DFT results

conversion of Ta(NH₂)Br₄* to Ta(HBr)(NH)Br₃* on N-terminated ε-TaN(101̄1); harmonic transition-state theory on RPBE//rev-vdW-DF2 (remark: only an estimate, as no saddle converged; a reactant or product has no intact minimum); log10 of the backward rate constant in s⁻¹ (300 °C) 11.3
amidinate transfer from Al(Me-amd)I* to the Al/Co-terminated CoAl(110) surface to give AlI* and Me-amd*, Me-amd: N,N'-dimethylacetamidinate; harmonic transition-state theory on optB88-vdW//rev-vdW-DF2 (remark: the same calculation in rev-vdW-DF2 missed its lab check on barriers; the barrier may be far too high, as the path may not begin at the reactant's lowest pose); log10 of the backward rate constant in s⁻¹ (300 °C, per site at unit coverages) 10.4